According to B3LYP, Fr<sub>4</sub>HgAsP in P2<sub>1</sub>/m (remark: doubtful: it includes the strain energy of another functional's geometry) has an energy of mixing ΔE<sub>mix</sub> (reference states: Fr<sub>4</sub>HgP<sub>2</sub> and Fr<sub>4</sub>HgAs<sub>2</sub>, both in space group R-3m) of 0.314 meV atom⁻¹.
At the PBEsol level, Ag substituting for Zn in RbNaZnS2 in C2/c (1 in 6) shows a substitutional energy of 2.16 eV.
According to HSEsol, the (010) surface of CaAl2O4 in P21/m (7.5 Å film) has a calculated direct band gap of 5.382 eV.
According to OFR2, V<sub>3</sub>Al in Pm-3n has a D(E) averaged from about 0.4 eV below to about 0.4 eV above E<sub>F</sub> of 1.376 states/eV per atom, a spin polarization near E<sub>F</sub> of -5.68 % and a maximum atom-resolved spin moment of 0.330 μB.
At the LDA level, SrCaSi<sub>2</sub>N<sub>2</sub> in P2<sub>1</sub>/m (remark: doubtful: it includes the strain energy of another functional's geometry) shows a heat of formation of -1.01 eV per atom.
According to r2SCAN, the (11-20) Mg<sub>2</sub>LaZn<sub>2</sub>Sn<sub>2</sub> surface in R-3m (4.7-Å-thick slab) has a D(E) averaged from about 0.2 eV below to about 0.2 eV above E<sub>F</sub> of 0.490 states/eV per atom.
At the v2-sregTM level, Sr<sub>2</sub>PdCuAs<sub>2</sub> in P-6m2 (remark: doubtful) shows a D(E) averaged from about 0.4 eV below to about 0.4 eV above E<sub>F</sub> of 0.272 states/eV per atom.
According to r2SCAN, the (11-20) surface of hcp Au in P63/mmc (8.5 Å film) has a calculated E<sub>gap</sub> of 0.00 eV. As measured, bulk Au (phase not stated) has a band gap of 0 eV (a metal, no gap).
At the r2SCAN level, an Al<sub>i</sub><sup>0</sup> center in Mg<sub>3</sub>Ag<sub>12</sub>Al in P4/mmm (32-atom simulation cell, with respect to the elemental phases) (remark: doubtful) shows a defect formation enthalpy ΔH<sub>f</sub> of 2.28 eV.
According to r2SCAN, a P<sub>As</sub> center in a sheet of SnAsTe<sub>3</sub> (1 in every 7 substituted) (remark: doubtful: the cells may differ in a second way, such as a distortion that only some of them made, so their differences needn't come from the stated change) has a substitutional energy of 0.35 eV.
At the optB88-vdW level, the (010) Y<sub>2</sub>RhSn surface in P2<sub>1</sub>/m (7.7-Å-thick slab) shows a D(E) averaged from about 0.2 eV below to about 0.2 eV above E<sub>F</sub> of 0.733 states/eV per atom.
At the BLYP level, an In<sub>Pb</sub> center in Ti<sub>6</sub>Pb<sub>2</sub>O in P-3m1 (1 in every 6 substituted) shows a D(E) averaged from about 0.4 eV below to about 0.4 eV above E<sub>F</sub> of 1.072 states/eV per atom.